Task: estimate the r2SCAN+U result for CuCr2PuO8 (Cmmm).
Answer: m(Cu) -0.85 μ_B, m(Cr) 1.97 μ_B and m(Pu) 2.38 μ_B

Task: estimate the r2SCAN result for ScPdAuAl (F-43m, no. 216).
Answer: density of states at the Fermi energy 0.46 per eV per atom

Q: What does HSE06 give for C10H14Cl2MnN2O2 (P-1)?
A: The computed minimum direct band gap is 3.86 eV.

Task: estimate the r2SCAN+rVV10 result for BaSn2Bi2 (R-3m, no. 166).
Answer: band center ε_6s − EF of occupied Bi states -11.16 eV, number of 6p electrons per bismuth atom in filled states 3.9 and band center ε_6p − EF of occupied Bi states -2.48 eV

Task: estimate the r2SCAN+rVV10 result for CsSbH2Cl8 (P-1, no. 2).
Answer: ratio of bulk modulus to shear modulus 1.71, longitudinal sound velocity vL 2.63 km/s, transverse acoustic velocity 1.51 km/s, Debye sound velocity vD 1.67 km/s, Debye temperature 169 K and glass limit of κ_lat 0.36 W m⁻¹ K⁻¹

Task: estimate the r2SCAN shifted to the HSE06 gap result for Rb3CaV2O8 (C2/m, no. 12).
Answer: n(589 nm) at 24° from c 1.88, refractive index n along [010] at λ = 589 nm 1.90 and principal refractive index at 589 nm (31° from a) 2.87

Task: estimate the r2SCAN+U result for TlAg2CeBr6 (R3, no. 146).
Answer: effective density of states for holes at room temperature 1.4e+21 cm⁻³, valence-band separation Ev1 − Ev2 within the VBM spin channel 0.00 eV and energy separation between the spin-up and spin-down valence-band maxima 0.01 eV

Task: estimate the r2SCAN result for Sc3FeAl3Si2 (P-62m, no. 189).
Answer: intraband plasma frequency 0.93 eV, r.m.s. Fermi speed 1.50 ×10⁵ m/s, electrical resistivity times electron MFP 99.9 ×10⁻¹⁶ Ω m², smallest principal plasma frequency 0.83 eV, highest plasma frequency ωp in any direction 1.11 eV and product of resistivity and electron mean free path along the most favourable axis 69.0 ×10⁻¹⁶ Ω m²

Q: What does r2SCAN+rVV10 give for RbLaHgSe3 (Cmcm, no. 63)?
A: The number of 4p electrons per rubidium atom in filled states is 6.0, the rubidium 4p band centre (filled states only, valence band top at zero) is -10.31 eV, the number of 5d electrons per lanthanum atom in filled states is 1.8, the number of 4f electrons per lanthanum atom in filled states is 0.2, the lanthanum 4f band centre (filled states only, valence band top at zero) is -0.75 eV and the number of 5d electrons per mercury atom in filled states is 9.9.

Task: estimate the r2SCAN+rVV10 result for NbW2Se2S4 (R3m, no. 160).
Answer: mean Bader atomic volume of niobium 13.1 Å^3, mean Bader atomic volume of tungsten 13.2 Å^3, mean Bader atomic volume of selenium 24.3 Å^3 and mean Bader atomic volume of sulfur 21.6 Å^3

Q: What does r2SCAN+rVV10 give for SrSbS2F (P-1, no. 2)?
A: The hole effective mass mh* at 16° from [100] is 1.8 m_0, the hole effective mass at 16° from the b axis is 2.9 m_0 and the effective mass of holes along c* is 22 m_0.

Q: What does r2SCAN+rVV10 give for BaSrTe2 (R-3m, no. 166)?
A: The electron density-of-states effective mass is 0.94 m_0, the effective density of states in the conduction band at room temperature is 2.3e+19 cm⁻³, the gap to the next-higher conduction band is 2.24 eV, the mh* is 0.68 m_0, the density of states effective mass of holes is 1.0 m_0 and the effective density of states for holes at room temperature is 2.6e+19 cm⁻³.